## isolated slab of 6 cation layers cleaved from bulk α-Al$_2$O$_3$ (corundum, R$\bar{3}$c) along the (11$\bar{2}$0) plane, indexed on a 4.8 × 4.8 × 13.0 Å cell, at -2% biaxial strain, bare
one-shot HSE06 on r2SCAN+rVV10 orbitals and geometries results
remark: not checked against measurements
surface energy (mean of both faces, relative to the equally strained crystal): 2.08 J/m²
energy relative to the bulk α (corundum, R-3c) phase without strain: 402.1 meV per cation
energy of the equally strained crystal that it was cut from relative to the bulk α (corundum, R-3c) phase without strain: 33.5 meV per cation

## Nb (niobium metal) in Im$\bar{3}$m, freestanding 3.05 nm (110) film, 13 atomic layers, 300 K, current along [1-1-1]
DFT-r2SCAN results
remark: not checked against measurements
ballistic conductance per width (Fermi level shifted by -0.2 eV): 62.4 G₀/nm
ballistic conductance per width (Fermi level shifted by -0.1 eV): 62.0 G₀/nm
ballistic conductance per width (Fermi level shifted by +0.1 eV): 53.9 G₀/nm
ballistic conductance per width (Fermi level shifted by +0.2 eV): 51.1 G₀/nm

## ZrRe$_2$ intermetallic in P6$_3$/mmc, r2SCAN structure
PBEsol + Boltzmann transport with a constant relaxation time results
remark: the same calculation in r2SCAN missed its lab check on Hall coefficients for a constant mean free path
ordinary weak-field Hall coefficient at 295 K (negative if electron-like) (field along a): -1.19 ×10⁻¹⁰ m³/C
ordinary weak-field Hall coefficient at 295 K (negative if electron-like) (field along c): 3.63 ×10⁻¹⁰ m³/C
ordinary weak-field Hall coefficient at 295 K (negative if electron-like) (averaged over directions): 0.420 ×10⁻¹⁰ m³/C

## ZrCl$_4$ (zirconium(IV) chloride) in P2/c
optB88-vdW//rev-vdW-DF2 results
remark: not checked against measurements; has imaginary modes
harmonic enthalpy of formation at 298 K (from solid Zr and Cl2 gas at 1 bar): -2.058 eV/atom

## native-oxide model for ruthenium consisting of a disordered RuO$_2$ layer on Ru(0001) with 3.8 OH per square nanometre, reaction SiMe2(NMe2)2 → SiMe2(NMe2)* + NMe2* (SiMe2(NMe2)2 = bis(dimethylamino)dimethylsilane), 1.57 nm² cell
r2SCAN+rVV10 results
remark: this method missed its lab check on barriers; one patch of a glass that a learned potential made
transition-state energy (relative to the separated reactants): -0.39 eV

## ionizing electron–SiCl$_2$(CO) collision producing SiCl$_2$ + CO⁺ + 2e in the gas phase
ωB97M-V//ωB97X-D3(BJ) results
remark: not checked against measurements
thermochemical threshold energy at 0 K: 14.27 eV

## −3.0% in-plane-strained GaN(10$\bar{1}$0) with no spectator adsorbates, reaction H* + H* → H2(g) (recombinative desorption) at two bonded surface atoms (Ga-H and N-H), 1.24 nm² cell
RPBE//r2SCAN+rVV10 results
remark: not checked against measurements
reaction energy (to the separated products): 1.62 eV
reaction energy (to the adsorbed products, before desorption): 1.68 eV
desorption energy of the gaseous product: -0.06 eV

## 4H-SiC in P63mc, B on C's site next to O on C's site, in its lowest form at each charge
DFT-HSE06 results
remark: not checked against measurements
relaxation volume (charge +1, Fermi level at the valence band top): 3.7 Å³
relaxation volume (charge +1, Fermi level at the conduction band bottom): 4.1 Å³
slope of the formation energy with tensile biaxial strain in the (001) plane (charge +1, Fermi level at the valence band top): -102 meV/%
slope of the formation energy with tensile strain under uniaxial stress along [100] (charge +1, Fermi level at the valence band top, minimum over orientations): -44 meV/%
slope of the formation energy with tensile strain under uniaxial stress along [100] (charge +1, Fermi level at the valence band top, maximum over orientations): -33 meV/%

## Rh_4 on clean monoclinic HfO$_2$($\bar{1}$11), unreacted with the surface
HSE06+D3(BJ)//r2SCAN+rVV10 results
remark: the same calculation in r2SCAN+rVV10 missed its lab check; the program warned about an electronic state
energy of the heaped or upright form less the flat-lying form: -0.54 eV

## O3 adsorbed on bare Rh(111), coverage 1.01 per nm², intact
r2SCAN+rVV10 results
remark: at best metastable, as a reacted form is lower in r2SCAN+rVV10
deformation energy of the surface: 0.11 eV
deformation energy of the adsorbate: 1.42 eV
interaction energy of the deformed adsorbate and surface: -4.70 eV
nonlocal dispersion term of the adsorption energy: -0.28 eV
zero-point energy change on adsorption: 0.00 eV
highest harmonic wavenumber of the adsorbate: 722 cm-1

## gaseous Mo(CO)5(PH3), name: pentacarbonyl(phosphine)molybdenum
ωB97M-V//ωB97X-D3(BJ) results
remark: the ion is at best metastable
C 2p share of the extra electron's orbital in the relaxed anion: 49 %
O 2p share of the extra electron's orbital in the relaxed anion: 19 %
P 3s share of the extra electron's orbital in the relaxed anion: 8 %
Mo 4d share of the extra electron's orbital in the relaxed anion: 4 %
H 1s share of the extra electron's orbital in the relaxed anion: 4 %
share of the extra electron's orbital in the relaxed anion that lies outside the free atoms' occupied shells: 11 %

## [Zn(C$_2$HO$_4$)(H$_2$O)$_4$]+ in aqueous media, octahedral, singlet, ligand bound by 2 carboxyl O, protonated at carboxyl O; ligand, in any protonation state: oxalate
B3LYP-D4/C-PCM with 12 explicit outer waters results
mean bond length from Zn to the ligand's carboxyl O: 2.169 Å
mean bond length from Zn to water: 2.117 Å
number of hydrogen bonds donated to the outer waters: 8
number of hydrogen bonds accepted from the outer waters: 4